2H-CuCoO<sub>2</sub> by r²SCAN+U → ρ 6.54 g/cm³, formation energy ΔE<sub>cp</sub> relative to the most competing phases -10 meV per atom